aluminum chromium selenide AlCr4Se8 (F-43m, cubic)
functional: r²SCAN
main component V_zz of the EFG tensor at Al: 0.00 ×10²¹ V/m²
main component V_zz of the EFG tensor at Cr: -0.17 ×10²¹ V/m²
chromium electric field gradient (EFG) asymmetry parameter: 0.00
magnitude of C_Q(Cr): 0.601 MHz
highest pure quadrupole resonance frequency of chromium: 0.300 MHz

strontium lutetium oxide Sr3Lu2O6 (I4/mmm, tetragonal)
functional: r²SCAN
main component V_zz of the EFG tensor at Lu: 35.8 ×10²¹ V/m²
lutetium electric field gradient (EFG) asymmetry parameter: 0.00
magnitude of C_Q(Lu): 3024 MHz
highest pure quadrupole resonance frequency of lutetium: 648 MHz

yttrium cobalt germanide Y2Co3Ge (P63/mmc, hexagonal)
functional: r²SCAN
main component V_zz of the EFG tensor at Y: -2.17 ×10²¹ V/m²
yttrium electric field gradient (EFG) asymmetry parameter: 0.00
main component V_zz of the EFG tensor at Co: -1.06 ×10²¹ V/m²
cobalt electric field gradient (EFG) asymmetry parameter: 0.66
magnitude of C_Q(Co): 10.8 MHz
highest pure quadrupole resonance frequency of cobalt: 2.21 MHz

Li2SeO4 (R-3, rhombohedral)
functional: r²SCAN
main component V_zz of the EFG tensor at Se: -1.20 ×10²¹ V/m²
selenium electric field gradient (EFG) asymmetry parameter: 0.46

Y6SnAs3S2 (C2/m, monoclinic)
functional: r²SCAN
main component V_zz of the EFG tensor at Sn: 5.12 ×10²¹ V/m²
tin electric field gradient (EFG) asymmetry parameter: 0.46
main component V_zz of the EFG tensor at S: -0.78 ×10²¹ V/m²
sulfur electric field gradient (EFG) asymmetry parameter: 0.74
magnitude of C_Q(S): 1.30 MHz
highest pure quadrupole resonance frequency of sulfur: 0.707 MHz

La-Zr-Ta-Ir compound LaZrTaIr2 (I-4m2, tetragonal)
functional: r²SCAN
main component V_zz of the EFG tensor at La: 7.66 ×10²¹ V/m²
lanthanum electric field gradient (EFG) asymmetry parameter: 0.00
magnitude of C_Q(La): 38.2 MHz
highest pure quadrupole resonance frequency of lanthanum: 8.18 MHz
main component V_zz of the EFG tensor at Zr: 12.2 ×10²¹ V/m²
zirconium electric field gradient (EFG) asymmetry parameter: 0.00

Zr6CO (P-31c)
functional: r²SCAN
main component V_zz of the EFG tensor at O: -0.06 ×10²¹ V/m²
oxygen electric field gradient (EFG) asymmetry parameter: 0.00
magnitude of C_Q(O): 0.037 MHz
highest pure quadrupole resonance frequency of oxygen: 0.011 MHz

Sc-Co-Ga compound ScCoGa4 (Cmcm, orthorhombic)
functional: r²SCAN
main component V_zz of the EFG tensor at Sc: 2.36 ×10²¹ V/m²
scandium electric field gradient (EFG) asymmetry parameter: 0.23
magnitude of C_Q(Sc): 12.6 MHz
highest pure quadrupole resonance frequency of scandium: 2.68 MHz
main component V_zz of the EFG tensor at Co: 2.74 ×10²¹ V/m²
cobalt electric field gradient (EFG) asymmetry parameter: 0.35